As1 I1 Ra2 (space group R3̄m, No. 166), (112̄0) facet, 4.9 Å film
functional: GGA-PBEsol
VBM depth below vacuum: 3.01 eV

Cu8Ge (space group I4/mmm), (100) surface, 15.3 Å film
functional: vdW-DF3-opt1
calculated band gap: 0.00 eV

ScVAu₄ intermetallic (space group P4/mmm, No. 123)
functional: HSE
calculated band gap: 0.00 eV

titanium tantalum niobium carbide TiTa₂NbC₄ (space group P4mm, No. 99), Sc incorporated on the Ta sublattice (site 1 of 2), 1 in 8
functional: r²SCAN+SOC
remark: doubtful: it includes the strain energy of another functional's geometry
energy of substitution: -0.73 eV

calcium yttrium zirconium arsenide CaY₂ZrAs₄ (space group P2/m, No. 10), Na incorporated on the Ca sublattice, 1 in 4
functional: HISS
DOS within ~0.4 eV of E_F: 0.162 states/eV per atom

Cs3Li2Br5 (space group Imm2), neutral Li interstitial, 30-atom cell
functional: r²SCAN+rVV10
net spin magnetic moment per cell: 1 μB
largest atomic spin magnetic moment: 0.107 μB

calcium rhodium indium germanide Ca₃RhIn₃Ge₂, film, in (101̄0) orientation,, about 13 Å thick (on the ordered crystal's own axes), with Ba for the outermost Ca
functional: r²SCAN
DOS within ~0.2 eV of E_F: 0.569 states/eV per atom

Ti₂TaW₂Mo₄ intermetallic (space group C2/m, No. 12), (001) facet, 20.1 Å film
functional: WC
work function Φ: 4.20 eV

Cu₄Al intermetallic (space group I4/m, No. 87), (100) facet, 8.6 Å film
functional: GGA-PBEsol
DOS within ~0.2 eV of E_F: 0.268 states/eV per atom

Sc2HfN3 (space group P-3m1)
functional: r²SCAN+SOC
DOS within ~0.4 eV of E_F: 0.174 states/eV per atom

Sc6Se5S (space group C2/m), (010) surface, 5.7 Å film
functional: HSE
DOS within ~0.2 eV of E_F: 0.420 states/eV per atom

YAu2GaAl (space group P4/nmm), neutral Al vacancy, 30-atom cell, from the pure elements
functional: DFT-LDA
remark: doubtful: it includes the strain energy of another functional's geometry
formation energy E_f: 2.59 eV

Hf3Ta2NbN6 (space group P3m1), O substituting for N (site 4 of 6), 1 in 24
functional: SCAN+rVV10
remark: doubtful: it includes the strain energy of another functional's geometry
energy of substitution: -0.99 eV

hafnium nickel arsenide HfNi₇As₂ (space group I4/mmm, No. 139), (100) facet, 5.6 Å film
functional: HSE
work function Φ: 4.25 eV

Br1 Cs1 O4 (space group I4₁/amd, No. 141), (001) facet, 14.8 Å film
functional: BLYP
remark: doubtful: it includes the strain energy of another functional's geometry
surface energy: 0.03 J m⁻²

Sr₂MgZn intermetallic, film, in (110) orientation,, about 14 Å thick (on the ordered crystal's own axes)
functional: HSE
DOS within ~0.2 eV of E_F: 0.712 states/eV per atom

rhombohedral B₁₃C₂, N incorporated on the B sublattice (next to 5 B and 1 C), 1 in 52
functional: DFT-LDA
remark: doubtful: it includes the strain energy of another functional's geometry
energy of substitution: -0.47 eV

MgHfRhGa intermetallic (space group F4̄3m, No. 216), neutral Ga vacancy, 32-atom cell
functional: r²SCAN+SOC
DOS within ~0.4 eV of E_F: 0.470 states/eV per atom

Ag4Cu3 (space group I4/mmm), (001) surface, 12.6 Å film
functional: r²SCAN
⟨d_NN⟩: 2.644 Å
film thickness (nucleus to nucleus): 10.53 Å
min. internuclear distance: 2.464 Å

triiron silicide (space group Fm3̄m, No. 225), Ir incorporated on the Fe sublattice (next to 8 Fe), 1 in 24
functional: HSE
remark: doubtful: the cell isn't fully relaxed
DOS within ~0.4 eV of E_F: 0.375 states/eV per atom
spin polarization P close to the Fermi level: -47.73 %
net spin magnetic moment per cell: 61.78 μB
largest atomic spin magnetic moment: 3.087 μB

TaCo5Al4 (space group P4/mmm)
functional: MACE-MPA-0 (machine-learned potential)
lowest optical-branch frequency at the BZ center (negative for an imaginary mode): 70.21 cm-1

La₃Cu₂Sn₂ intermetallic (space group Immm, No. 71), (100) facet, 6.6 Å film
functional: r²SCAN+D3(BJ)-ATM
DOS within ~0.2 eV of E_F: 0.926 states/eV per atom
largest atomic spin magnetic moment: 0.382 μB

cadmium zinc oxide CdZnO₂ (space group Cmmm, No. 65), Al incorporated on the Cd sublattice, 1 in 8
functional: vdW-DF-C09
remark: doubtful: it includes the strain energy of another functional's geometry
energy of substitution: -4.06 eV

In3PAs2 (space group I-4m2), (100) surface, 4.3 Å film
functional: r²SCAN
E_vac − E_CBM: 3.53 eV

Nb₁₂Pd₃In intermetallic (space group Pmmm, No. 47), neutral Nb vacancy (site 4 of 5), 32-atom cell, from the pure elements
functional: PET-OMAD-S (machine-learned potential)
formation energy E_f: 2.18 eV

C1 Si2 Sn1 (space group Fmm2, No. 42), (100) facet, 5.5 Å film
functional: GGA-PBEsol
VBM depth below vacuum: 4.78 eV

SnTeS4 (space group P2/m), sheet, 2 layers
functional: PBEsol+D3(BJ)
calculated band gap: 0.72 eV

As1 Ga5 N4 (space group R3m, No. 160)
functional: r²SCAN+SOC
DOS within ~0.4 eV of E_F: 0.079 states/eV per atom

silicon dioxide (space group P1, No. 1), vanadium incorporated on the Si sublattice (site 2 of 4), 1 in 16
functional: HSE
calculated HOMO-LUMO energy gap ΔE_HL: 3.134 eV
net spin magnetic moment per cell: 1 μB
largest atomic spin magnetic moment: 0.789 μB

CuIn₅ intermetallic (space group I4/mcm, No. 140)
functional: PET-OMat-S (machine-learned potential)
bulk modulus B_0: 38 GPa

hafnium vanadium tin sulfide HfVSnS₆ (space group Cm, No. 8)
functional: PET-OMat-S+D3(BJ) (machine-learned potential)
formation energy from the elements: -0.99 eV atom⁻¹

Al5 Sb3 Te3 (space group Pmm2, No. 25), neutral Sb vacancy (site 2 of 2), 44-atom cell
functional: HSE
calculated max. energy gap near E_F: 0.743 eV
calculated HOMO-LUMO energy gap ΔE_HL: 0.743 eV
net spin magnetic moment per cell: 1 μB
largest atomic spin magnetic moment: 0.137 μB